DFT results

RPBE//r2SCAN+rVV10 run on initially clean Ru(0001) after adsorption of 1.3 F atoms per nm², reaction HF(g) → F(surface) + 1/2 H2(g), 0.76 nm² slab cell (remark: r2SCAN+rVV10 missed its lab check) finished: mean reaction energy (from zero up to this coverage) = -0.04 eV
r2SCAN on HSE06 geometries run on 4H-silicon carbide (P6₃mc), C-P pair (Cᵢ–P_Si), 4H polytype, charge +1, spin 1, on the hexagonal site of Si, about Cs symmetry, nucleus: Si with 4 C at 1.82 to 1.90 Å, 2.56 Å from the atom with the most spin (remark: the isotropic part lacks core polarization) finished: isotropic ²⁹Si hyperfine coupling a = -27.4 MHz, axial ²⁹Si hyperfine coupling b (A∥ = a + 2b) = -2.59 MHz
ωB97M-V//ωB97X-D3(BJ) run on the gas-phase ion-pair formation e⁻ + ZnMe2(NCMe) → ZnMe(NCMe)⁺ + CH3⁻ + e⁻, NCMe: acetonitrile (remark: not checked against measurements) finished: thermochemical threshold energy at 0 K = 7.88 eV
PBE0-D3(BJ)/SMD//B3LYP-D4 run on the aqueous cleavage of the Si-O bond of Si(OSiH3)2(CH3)-OSiH3 (a cluster model of a low-k organosilicate) by HF with HCl, 3 further explicit waters, etchant at 1 mol/L, its parts already together, associative path (remark: this method missed its lab check) finished: Gibbs energy barrier at 25 °C (largest rise from the reactants or any minimum reached first) = 85.5 kJ/mol, log10 of the Eyring rate per bond in s⁻¹ (25 °C, 1 mol/L of preassociated etchant) = -2.2
LAK on r2SCAN geometries run on amorphous InGaZnO₄ generated with a cooling rate of 3 K/ps, O atom (bonded to 1 In, 1 Ga and 1 Zn; to 2 In, 1 Ga and 1 Zn without the defect; 3.99 Å from the defect) at interstitial H (charge -1; as a hydroxyl; nearest metals Zn at 2.3 Å, Zn at 2.5 Å, In at 2.6 Å, In at 2.6 Å and Ga at 3.0 Å) (remark: such values missed their lab check; a learned potential made the glass; it may ionize in a larger cell; metals trap two of the electrons, and in HSE06 such forms are almost never as stable as charge +1) finished: quadrupole coupling C_Q of ¹⁷O = 5.21 MHz
HSE06 on r2SCAN geometries run on amorphous oxide with a metal composition of In:Ga:Zn = 1:3:2, Ga atom (bonded to 4 O; 3.30 Å from the defect) at an O vacancy holding one H (charge -1; as H on metal; the missing O was bonded to 3 Ga; nearest metals Ga at 1.4 Å, In at 2.1 Å, Zn at 2.4 Å, Ga at 3.3 Å and Ga at 3.4 Å) (remark: such values missed their lab check; a learned potential made the glass; metals trap two of the electrons, and in HSE06 such forms are almost never as stable as charge +1) finished: quadrupole coupling C_Q of ⁷¹Ga = -14.2 MHz
r2SCAN+rVV10 run on low-k organosilicate glass (SiCOH) with a 1:1 CH3:Si ratio (Si₂₂C₂₂O₃₃H₆₆ supercell), reaction Si-CH3 + NH3 → Si-NH2 + CH4 of one molecule with one Si-CH3 bond, scissile bond of 1.84 Å chosen to give a low-energy transition structure, attacked Si center bearing 3 O and 1 C, departing C bearing 3 H and 1 Si, angled 111°, 111° and 112° from that bond (remark: not checked against measurements; the glass is a bond-switching model) finished: energy of the molecule beside the bond before it reacts (relative to the free gas and the empty glass) = -0.32 eV
PBE0-D3(BJ)//ωB97X-D3(BJ) run on gaseous Mo(Me-amd), name: (N,N'-dimethylacetamidinato)molybdenum (remark: the quartet is spin-contaminated, so the true gap may differ much) finished: electronic energy of the quartet relative to the sextet = 0.55 eV
PBEsol on r2SCAN geometries run on clean Pt(111) surface, one impact of a neutral 14.3 eV Xe atom, θi = 45° from the normal, impact parameters b1 = 0.92 Å and b2 = 1.05 Å (both top-layer Pt), Ts = 0 K, at F_max on the projectile (remark: not checked against measurements; one trajectory, not a mean) finished: potential energy (relative to the slab at rest and the projectile far away) = 6.21 eV
RPBE//rev-vdW-DF2 run on the reaction AlH(CH3)Cl* → AlHCl* + CH3* on Al/Ir-terminated IrAl(110) (remark: this method puts whole depositions too far uphill; a bond is so stretched that an adsorbate may be little more than its pieces) finished: reaction energy (each species adsorbed separately) = 0.06 eV
LDA run on layered hexagonal (held flat) AlN with In on 33.3% of the cation sites, clamped to the wurtzite phase's (0001) plane at 0% biaxial strain, one quasi-random Al32In16N48 cell (remark: not checked against measurements) finished: lattice constant a = 3.219 Å, lattice constant c = 4.866 Å
PBE0-D3(BJ)//ωB97X-D3(BJ) run on the gas-phase dissociative electron attachment e⁻ + Mo(NH2)3 → Mo(NH2)2 + NH2⁻ (remark: not checked against measurements) finished: thermochemical threshold energy at 0 K = 2.98 eV
PBE0-D3(BJ) run on gas-phase reaction YCl3(NCMe) → YCl3 + MeCN, NCMe: acetonitrile (remark: not checked against measurements) finished: bond dissociation enthalpy at 298 K = 126.5 kJ/mol, reaction entropy at 298 K and 1 bar = 121 J/(mol K)
PBEsol run on a single Cu adatom on monolayer 1T-HfS2 (remark: the same calculation in r2SCAN+rVV10 missed its lab check on metal adatoms) finished: adsorption energy from the free atom (negative if bound) = -3.283 eV
r2SCAN+rVV10 run on amorphous Ta₂O₅ with 4.7×10¹⁴ OH/cm², reaction O-H* + Ti(NMe2)4 → O-Ti(NMe2)3* + HNMe2 (first ligand exchange), in-plane supercell area 1.27 nm² (remark: one patch of a glass that a learned potential made) finished: zero-point correction to the adsorption energy before reaction = 0.01 eV, zero-point correction to the reaction energy (from the separated reactants to the separated products) = 0.05 eV
HISS run on beta-gallium(III) oxide, C in an interstitial position, total magnetic moment 0 μB for q = +2 and 1 μB for q = +1 (remark: one charge is never the lowest (negative U); the host also self-traps holes; such barriers missed their lab check, and real ones can be far lower) finished: classical capture barrier from the configuration-coordinate curves (hole capture at charge +1) = 1.47 eV
PBEsol run on Ce-alloyed polar Pca2₁ Hf₀.₅Zr₀.₅O₂ with Ce on 3.12% of cation sites, fully relaxed, single Zr₁₆Hf₁₅CeO₆₄ SQS finished: mean static permittivity (at fixed strain) = 25.0, static permittivity along the long axis a (at fixed strain) = 21.8, static permittivity along b (at fixed strain) = 27.4, static permittivity along the polar axis c (at fixed strain) = 25.7
ωB97M-V/C-PCM//B3LYP-D4 with no outer waters run on complex formation equilibrium [Ru(H₂O)₆]³⁺ + C₃H₁₀N₂ ⇄ [Ru(C₃H₁₀N₂)(H₂O)₄]³⁺ + 2 H₂O in aqueous medium, ligand, in any protonation state: 1,3-diaminopropane (remark: the same calculation in ωB97M-V/SMD missed its lab check) finished: log10 of the binding constant at 25 °C = 34.7
HSE06-D3(BJ)//r2SCAN+rVV10 with a ωB97M-V cluster correction run on β-Si₃N₄(0001) with a mixed termination of 6.0 NH₂ nm⁻² and 6.0 NH nm⁻², etch step (*N)2(*NH)Si(SH) + HF(g) → (*N)2(*NH)SiF + H2S(g) (HF replacing SH), A_cell = 1.50 nm² (remark: not checked against measurements) finished: adsorption energy before reaction (negative if bound) = -0.40 eV, reaction energy (from the separated reactants to the separated products) = -0.84 eV, reaction energy (from the separated reactants to the adsorbed products, before desorption) = -1.15 eV, desorption energy of the gaseous product = 0.31 eV
PBE0-D3(BJ)//ωB97X-D3(BJ) run on electron-impact fragmentation of SnF(NH₂)₃ gas into the cation Sn(NH₂)₃⁺ and the atomic anion F⁻ (remark: not checked against measurements; a structure keeps a stray imaginary mode) finished: thermochemical threshold energy at 0 K = 8.23 eV
RPBE + transition-state theory with r2SCAN vibrations run on Ru₂Al₃ (I4/mmm), Al vacancy (remark: the same calculation in r2SCAN missed its lab check on diffusion in compounds; uses lower magnetic states in which it wasn't relaxed) finished: log10 of the defect's own diffusion coefficient in cm²/s at 300 °C (in the basal plane) = -9.2
HSE06 run on α-aluminum oxide, Au in an interstitial position (remark: the guest may have taken a host atom's site) finished: distance from the Au atom to its nearest neighbour, O (charge +5) = 1.94 Å, distance from the Au atom to its nearest neighbour, O (charge +4) = 1.95 Å, distance from the Au atom to its nearest neighbour, O (charge +3) = 2.02 Å, distance from the Au atom to its nearest neighbour, O (charge +2) = 2.02 Å, distance from the Au atom to its nearest neighbour, O (charge +1) = 2.02 Å
r²SCAN run on CuAl2 (I4/mcm), B trapped at a vacancy of Al, B next to 4 Al and 4 Cu finished: vibrational energy ħω of B in the fixed host (lowest of three modes) = 40 meV, vibrational energy ħω of B in the fixed host (middle of three modes) = 52 meV, vibrational energy ħω of B in the fixed host (highest of three modes) = 52 meV
ωB97M-V//r2SCAN+rVV10 run on hydroxylated monoclinic HfO₂(1̄11) surface with terminal and bridging OH densities of 2.3 and 2.3 nm⁻², respectively, reaction O-H* + O-Hf(NEt2)3* → (O)2Hf(NEt2)2* + HNEt2 (later ligand exchange; following O-H* + Hf(NEt2)4 → O-Hf(NEt2)3* + HNEt2; the grafted Hf is bonded to two O of the surface), in-plane supercell area 1.31 nm² (remark: r2SCAN+rVV10 missed its lab check on barriers; a higher saddle may lie on the way) finished: activation barrier = 0.84 eV, reverse barrier (from the adsorbed products) = 0.52 eV, overall barrier (largest rise from any state to a later one, desorption included) = 1.43 eV